Task: estimate the HSE06 hybrid DFT result for monoclinic FeSeS (010) in P21/c (13.8 Å film).
Answer: calculated Eg (direct) 2.045 eV